Computed values

Q: What does GGA-PBEsol give for hexagonal BaAs2 (P6/mmm, hexagonal) (lattice parameters set to BaSi2 values) (remark: doubtful)?
A: The mean Fermi speed is 6.991 10⁵ m/s.

Q: What does LDA give for tetragonal CoNiSnSi (P4mm, tetragonal) (lattice parameters set to CoNiGeSi values)?
A: The mean Fermi speed is 3.831 10⁵ m/s.

Q: What does rSCAN give for tetragonal AgBiSe2 (P4/mmm, tetragonal) (remark: doubtful)?
A: The mean Fermi speed is 3.556 10⁵ m/s.

Task: estimate the LDA result for orthorhombic CoAuAg2 (Pmm2, orthorhombic) (lattice parameters set to IrAuAg2 values) (remark: doubtful).
Answer: mean Fermi speed 2.378 10⁵ m/s

Q: What does r²SCAN give for ScNbH2 (Pmmm) (+0.8% uniaxial strain along [100]) (remark: doubtful)?
A: The mean Fermi speed is 3.443 10⁵ m/s.

Task: estimate the TPSS result for hcp Al (P63/mmc, hexagonal) (remark: doubtful).
Answer: mean Fermi speed 14.49 10⁵ m/s

Q: What does r²SCAN give for rock salt NbN (7.5 GPa)?
A: The mean Fermi speed is 8.799 10⁵ m/s.

Q: What does WC give for trigonal AuBSe2 (P3m1, trigonal) (-3% (0001) biaxial strain) (remark: doubtful)?
A: The mean Fermi speed is 9.998 10⁵ m/s.

Task: estimate the WC result for tetragonal AuAsO2 (P4mm, tetragonal).
Answer: mean Fermi speed 2.882 10⁵ m/s

Task: estimate the GGA-PBEsol result for L10 AuCu (P4/mmm) (+1% biaxial strain in the (001) plane) (remark: doubtful).
Answer: mean Fermi speed 9.401 10⁵ m/s, elastic strain energy 1.769 meV atom⁻¹ and mean in-plane stress (negative in compression) 0.807 GPa

Q: What does GGA-PBEsol give for trigonal TiCrN (P3m1, trigonal)?
A: The mean Fermi speed is 3.496 10⁵ m/s, the polycrystalline shear modulus in the Voigt-Reuss-Hill approximation is 134.3 GPa, the Young's modulus (Voigt–Reuss–Hill average) is 337.2 GPa, the stiffness matrix element C11 is 471.1 GPa, the stiffness matrix element C12 is 97.08 GPa and the stiffness matrix element C13 is 119.8 GPa.

Q: What does r2SCAN+D3(BJ) give for cubic MgIn3 (Pm-3m, cubic) (remark: doubtful)?
A: The mean Fermi speed is 13.74 10⁵ m/s.

Q: What does LAK give for trigonal Ag3In (P-3m1, trigonal) (+2.4% (0001) biaxial strain) (remark: doubtful)?
A: The mean Fermi speed is 11.47 10⁵ m/s and the elastic strain energy is 4.976 meV atom⁻¹.

Q: What does GGA-PBEsol give for hcp Re (P63/mmc, hexagonal)?
A: The mean Fermi speed is 5.544 10⁵ m/s.

Q: What does GGA-PBEsol give for hexagonal ZrN (P63/mmc, hexagonal) (+1.6% (0001) biaxial strain) (remark: doubtful)?
A: The mean Fermi speed is 4.655 10⁵ m/s.

Q: What does GGA-PBEsol give for hexagonal BaGa2 (P6/mmm, hexagonal) (lattice parameters set to CaGa2 values)?
A: The mean Fermi speed is 2.902 10⁵ m/s.